{"compound": "vanadium boride VB3", "space_group": "No. 12", "system": "spin-orbit: if heavy", "method": "isotropic Eliashberg theory in r²SCAN", "Tc (isotropic Migdal–Eliashberg) [K]": 0.0}
{"compound": "HfGe", "space_group": "Cmcm", "system": "spin-orbit: if heavy", "method": "Eliashberg theory (on r²SCAN's linear response, with PBEsol's spin-orbit correction)", "Tc (isotropic Migdal–Eliashberg) [K]": 0.0, "anisotropic Eliashberg Tc (r2SCAN, with any spin-orbit correction) [K]": 0.0, "total EPC strength": 0.29, "logarithmic average phonon frequency ω_log in r2SCAN, including any spin-orbit correction [meV]": 13.4, "Sommerfeld coefficient γ (r2SCAN, SOC-corrected where applicable) [mJ/(mol K²)]": 1.58, "λ × mean-squared phonon energy from r2SCAN (SOC correction included, if any) [meV²]": 83}
{"compound": "V11RuSi4", "space_group": "I-42m", "system": "spin-orbit: if heavy", "method": "isotropic Eliashberg theory in r²SCAN", "Tc (isotropic Migdal–Eliashberg) [K]": 14.3}
{"compound": "vanadium tungsten silicide V5WSi2", "space_group": "No. 115", "method": "isotropic Eliashberg theory in r²SCAN", "Tc (isotropic Migdal–Eliashberg) [K]": 16.9}
{"compound": "cubic YSn3", "system": "spin-orbit: if heavy", "method": "Eliashberg theory (on r²SCAN's linear response, with PBEsol's spin-orbit correction)", "Tc (isotropic Migdal–Eliashberg) [K]": 8.5, "anisotropic Eliashberg Tc (r2SCAN, with any spin-orbit correction) [K]": 8.5, "total EPC strength": 1.42, "logarithmic average phonon frequency ω_log in r2SCAN, including any spin-orbit correction [meV]": 7.2, "Sommerfeld coefficient γ (r2SCAN, SOC-corrected where applicable) [mJ/(mol K²)]": 13.68, "London magnetic penetration depth of the defect-free crystal (r2SCAN plus any SOC correction) [nm]": 43}
{"compound": "triclinic RhBi2", "experimental value": "RhBi2 (phase not stated): superconducting temperature = 2.8 K (half of normal resistance lost)", "method": "isotropic Eliashberg theory in r²SCAN", "Tc (isotropic Migdal–Eliashberg) [K]": 0.0}
{"compound": "erbium palladium arsenide ErPd5As", "space_group": "No. 123", "method": "isotropic Eliashberg theory in r²SCAN", "Tc (isotropic Migdal–Eliashberg) [K]": 0.0}
{"compound": "Ti5ON4", "space_group": "P63/mmc", "method": "isotropic Eliashberg theory in r²SCAN", "Tc (isotropic Migdal–Eliashberg) [K]": 12.9}
{"compound": "hafnium silicide Hf5Si3", "space_group": "No. 193", "system": "spin-orbit: if heavy", "method": "Eliashberg theory (on r²SCAN's linear response, with PBEsol's spin-orbit correction)", "Tc (isotropic Migdal–Eliashberg) [K]": 0.0, "anisotropic Eliashberg Tc (r2SCAN, with any spin-orbit correction) [K]": 0.0, "total EPC strength": 0.28, "logarithmic average phonon frequency ω_log in r2SCAN, including any spin-orbit correction [meV]": 15.9, "Sommerfeld coefficient γ (r2SCAN, SOC-corrected where applicable) [mJ/(mol K²)]": 8.90, "λ × mean-squared phonon energy from r2SCAN (SOC correction included, if any) [meV²]": 116}
{"compound": "zirconium niobium carbide ZrNb5C5", "space_group": "No. 12", "method": "isotropic Eliashberg theory in r²SCAN", "Tc (isotropic Migdal–Eliashberg) [K]": 1.6}
{"compound": "Ti2WC3", "space_group": "P-3m1", "system": "spin-orbit: if heavy", "method": "Eliashberg theory (on r²SCAN's linear response, with PBEsol's spin-orbit correction)", "Tc (isotropic Migdal–Eliashberg) [K]": 10.6, "anisotropic Eliashberg Tc (r2SCAN, with any spin-orbit correction) [K]": 10.9, "total EPC strength": 0.96, "logarithmic average phonon frequency ω_log in r2SCAN, including any spin-orbit correction [meV]": 18.4, "Sommerfeld coefficient γ (r2SCAN, SOC-corrected where applicable) [mJ/(mol K²)]": 7.44, "London magnetic penetration depth of the defect-free crystal (r2SCAN plus any SOC correction) [nm]": 58}
{"compound": "Ho4CSe3", "space_group": "No. 65", "method": "isotropic Eliashberg theory in r²SCAN", "Tc (isotropic Migdal–Eliashberg) [K]": 0.1}
{"compound": "ZrNb6", "space_group": "R-3", "experimental value": "ZrNb6 (phase not stated): superconducting temperature = 10.8 K", "method": "isotropic Eliashberg theory in r²SCAN", "Tc (isotropic Migdal–Eliashberg) [K]": 19.4}
{"compound": "platinum telluride Pt3Te", "space_group": "No. 139", "system": "spin-orbit: if heavy", "method": "Eliashberg theory (on r²SCAN's linear response, with PBEsol's spin-orbit correction)", "Tc (isotropic Migdal–Eliashberg) [K]": 0.4, "anisotropic Eliashberg Tc (r2SCAN, with any spin-orbit correction) [K]": 0.5, "total EPC strength": 0.45, "logarithmic average phonon frequency ω_log in r2SCAN, including any spin-orbit correction [meV]": 9.9, "Sommerfeld coefficient γ (r2SCAN, SOC-corrected where applicable) [mJ/(mol K²)]": 10.07, "London magnetic penetration depth of the defect-free crystal (r2SCAN plus any SOC correction) [nm]": 82}
{"compound": "intermetallic MgAl2", "space_group": "No. 227", "method": "isotropic Eliashberg theory in r²SCAN", "Tc (isotropic Migdal–Eliashberg) [K]": 0.6}
{"compound": "Ta2Tc5Ge2", "space_group": "P3m1", "method": "isotropic Eliashberg theory in r²SCAN", "Tc (isotropic Migdal–Eliashberg) [K]": 0.0}
{"compound": "beryllium hafnium telluride BeHfTe", "space_group": "No. 63", "method": "isotropic Eliashberg theory in r²SCAN", "Tc (isotropic Migdal–Eliashberg) [K]": 0.0}
{"compound": "lutetium boride LuB", "space_group": "No. 166", "system": "spin-orbit: if heavy", "method": "Eliashberg theory (on r²SCAN's linear response, with PBEsol's spin-orbit correction)", "Tc (isotropic Migdal–Eliashberg) [K]": 0.4, "anisotropic Eliashberg Tc (r2SCAN, with any spin-orbit correction) [K]": 0.7, "total EPC strength": 0.41, "logarithmic average phonon frequency ω_log in r2SCAN, including any spin-orbit correction [meV]": 22.5, "Sommerfeld coefficient γ (r2SCAN, SOC-corrected where applicable) [mJ/(mol K²)]": 3.08, "London magnetic penetration depth of the defect-free crystal (r2SCAN plus any SOC correction) [nm]": 58}
{"compound": "Zr2CO", "space_group": "No. 141", "method": "isotropic Eliashberg theory in r²SCAN", "Tc (isotropic Migdal–Eliashberg) [K]": 6.7}
{"compound": "HfZrCN", "space_group": "R3m", "system": "spin-orbit: if heavy", "method": "Eliashberg theory (on r²SCAN's linear response, with PBEsol's spin-orbit correction)", "Tc (isotropic Migdal–Eliashberg) [K]": 1.9, "anisotropic Eliashberg Tc (r2SCAN, with any spin-orbit correction) [K]": 2.0, "total EPC strength": 0.48, "logarithmic average phonon frequency ω_log in r2SCAN, including any spin-orbit correction [meV]": 35.5, "Sommerfeld coefficient γ (r2SCAN, SOC-corrected where applicable) [mJ/(mol K²)]": 3.29, "London magnetic penetration depth of the defect-free crystal (r2SCAN plus any SOC correction) [nm]": 36}
{"compound": "TaGe2P4", "space_group": "R3m", "system": "spin-orbit: if heavy", "method": "Eliashberg theory (on r²SCAN's linear response, with PBEsol's spin-orbit correction)", "Tc (isotropic Migdal–Eliashberg) [K]": 6.3, "anisotropic Eliashberg Tc (r2SCAN, with any spin-orbit correction) [K]": 8.0, "total EPC strength": 0.94, "logarithmic average phonon frequency ω_log in r2SCAN, including any spin-orbit correction [meV]": 11.0, "Sommerfeld coefficient γ (r2SCAN, SOC-corrected where applicable) [mJ/(mol K²)]": 11.63, "London magnetic penetration depth of the defect-free crystal (r2SCAN plus any SOC correction) [nm]": 137}
{"compound": "TiTe3", "space_group": "P21/m", "system": "spin-orbit: if heavy", "method": "Eliashberg theory (on r²SCAN's linear response, with PBEsol's spin-orbit correction)", "Tc (isotropic Migdal–Eliashberg) [K]": 1.7, "anisotropic Eliashberg Tc (r2SCAN, with any spin-orbit correction) [K]": 2.3, "total EPC strength": 0.64, "logarithmic average phonon frequency ω_log in r2SCAN, including any spin-orbit correction [meV]": 8.9, "Sommerfeld coefficient γ (r2SCAN, SOC-corrected where applicable) [mJ/(mol K²)]": 5.49, "London magnetic penetration depth of the defect-free crystal (r2SCAN plus any SOC correction) [nm]": 83}
{"compound": "Sc2Pt3Si2", "space_group": "Pbam", "method": "isotropic Eliashberg theory in r²SCAN", "Tc (isotropic Migdal–Eliashberg) [K]": 0.0}
{"compound": "Nb2MoSe", "space_group": "P4mm", "method": "isotropic Eliashberg theory in r²SCAN", "Tc (isotropic Migdal–Eliashberg) [K]": 9.3}